Computed values

DFT (PBEsol) run on AlSi2TaO8 (space group I-4m2) finished: electron effective mass = 1.21 m_e
optB88-vdW run on zinc-blende TiC (space group F-43m) finished: electron effective mass = 0.65 m_e